Simulation summary

NiAu2Zn (P4/mmm), neutral Au-on-Zn antisite, 32-atom cell / N12 / density of states N(E) averaged over approximately EF ± 0.4 eV: 0.450 states/eV per atom
Y4Ag (I4/m, no. 87), neutral native Ag interstitial, 25-atom cell / DFT-HSE06 / density of states N(E) averaged over approximately EF ± 0.4 eV: 1.032 states/eV per atom
ZrVB4 (P6/mmm, no. 191) / DFT-PBEsol / density of states N(E) averaged over approximately EF ± 0.4 eV: 0.332 states/eV per atom
barium iridate (C2/c, no. 15) / SOGGA / density of states N(E) averaged over approximately EF ± 0.4 eV: 0.596 states/eV per atom